Calculated properties

* Mo<sub>3</sub>TeS<sub>2</sub>Se<sub>3</sub> (Cm): rVV10 hole mass (harmonic mean over directions) 1.025 m_e, shear modulus (Hill average) 25.31 GPa, Young's modulus (Hill average) 64.80 GPa, highest zone-centre vibration of the computed cell 390.8 cm⁻¹, energy of mixing from MoSSe and MoTeSe in the Cm structure 0.730 meV/atom, Poisson's ratio (Hill average) 0.280